Simulation summary

Al₅Co₂Rh₃ [P2/m, no. 10]; DFT (r2SCAN); average distance d_avg from Rh to the 8 nearest atoms 2.557 Å